Compound	Case	Theory	Remark	Formation energy of the added H (relative to H2 at 0 K, uncorrected) [eV]
polar Pca2_1 Hf₀.₅Zr₀.₅O₂(111) slab between the (0001) faces of two ruthenium electrodes shorted together	6 cation planes thick, ordered alloy, hcp Ru strained to fit the film, abrupt single-domain model, polarization counted from cubic fluorite, polarized from bottom to top, with one added H atom just above cation plane 5 from the bottom (by its place in the cubic fluorite), one per 45 Å², neutral cell	LDA on r2SCAN+rVV10 geometries	not checked against measurements	0.19